Calculated properties

When CsTlHfF6 (P3m1) is calculated with PBEsol, the directionally averaged hole effective mass (harmonic mean) is 2.648 mₑ. We ran PBE on a 2D sheet of hafnium diselenide (HfSe2) and found that its directionally averaged hole effective mass (harmonic mean) is 0.181 mₑ. When Zr3Si3N8 (R3) is calculated with AM05, the directionally averaged hole effective mass (harmonic mean) is 1.427 mₑ. We ran r2SCAN on Y2ScAlO6 (P4/mmm) (remark: doubtful) and found that its directionally averaged hole effective mass (harmonic mean) is 0.732 mₑ. We ran r2SCAN on MgCd2S3 (P63mc) and found that its directionally averaged hole effective mass (harmonic mean) is 0.501 mₑ. When cubic perovskite calcium tin oxide is calculated with PBE (remark: doubtful), the directionally averaged hole effective mass (harmonic mean) is 1.021 mₑ. When Ba2SrTi3O9 (Cmmm) (at p = 4 GPa) is calculated with r2SCAN (remark: doubtful), the directionally averaged hole effective mass (harmonic mean) is 1.164 mₑ. We ran r²SCAN+rVV10 on Hf3Zr2Se10 (P-3m1) and found that its directionally averaged hole effective mass (harmonic mean) is 0.323 mₑ. We ran LDA on β-tin(IV) nitride and found that its directionally averaged hole effective mass (harmonic mean) is 3.488 mₑ. When InAlO3 (R3m) is calculated with PBEsol, the directionally averaged hole effective mass (harmonic mean) is 4.322 mₑ. We ran PBEsol on Pb2SnTiO6 (Pmm2) (remark: doubtful) and found that its directionally averaged hole effective mass (harmonic mean) is 0.541 mₑ. We ran r2SCAN on Ca3GeS (Pnma) and found that its directionally averaged hole effective mass (harmonic mean) is 0.864 mₑ and its energy relative to the Imma phase is -64.88 meV/atom. When Al4SeS3 (P3m1) is calculated with PBE+D3(BJ), the directionally averaged hole effective mass (harmonic mean) is 0.563 mₑ. We ran PBE on Na2Si2O5 (Ccc2) (+0.5% biaxial strain in the (001) plane) (remark: doubtful) and found that its directionally averaged hole effective mass (harmonic mean) is 3.934 mₑ. When monoclinic aluminium niobate (C2/m) is calculated with PBEsol (remark: doubtful), the directionally averaged hole effective mass (harmonic mean) is 2.886 mₑ. When Zn6S2Se3Te (P3m1) is calculated with PBEsol (remark: doubtful: the gap is so narrow that the bands may be inverted), the directionally averaged hole effective mass (harmonic mean) is 0.270 mₑ.